Q: What does DFT-HSE06 give for Si on Hf's site next to interstitial F in monoclinic HfO2 [P21/c] (remark: some electrons of Si_Hf–F_i(-3) may be the host's own; Si_Hf–F_i can rearrange into a lower defect; some electrons of Si_Hf(-2) may be the host's own; F_i can rearrange into a lower defect)?
A: The complex binding energy for Si<sub>Hf</sub>′′ + F<sub>i</sub>′ ⇌ (Si<sub>Hf</sub>–F<sub>i</sub>)′′′ (positive if bound) is 0.07 eV.